Calculated properties

tetragonal ThNI in P4/nmm, No. 129 by the Bethe-Salpeter equation (on r2SCAN's bands) => binding energy of the lowest singlet exciton by the Bethe-Salpeter equation 0.185 eV, height of the lowest singlet exciton above the lowest triplet 7.8 meV
triclinic Rb₅(NO₂)(OH)₄ in P1, No. 1 by the Bethe-Salpeter equation (on r2SCAN's bands) => binding energy of the lowest singlet exciton by the Bethe-Salpeter equation 3.714 eV, splitting between the lowest singlet and triplet excitons 1102.4 meV